First-principles data

TiH (F-43m) was studied in r²SCAN+rVV10, where its relative total energy ΔE of the NaCl-type polymorph equals -23 meV atom⁻¹.

Within r²SCAN, lithium iodide (P6₃mc) is found to have a relative total energy ΔE of the NaCl-type polymorph of 23 meV atom⁻¹.

zincblende indium arsenide was studied in r²SCAN+rVV10, where its relative total energy ΔE of the NaCl-type polymorph equals 196 meV atom⁻¹.

zincblende lithium fluoride was studied in r²SCAN+rVV10, where its relative total energy ΔE of the NaCl-type polymorph equals -56 meV atom⁻¹.

Within r²SCAN+rVV10, magnesium telluride (P4/nmm) is found to have a relative total energy ΔE of the NaCl-type polymorph of -60 meV atom⁻¹.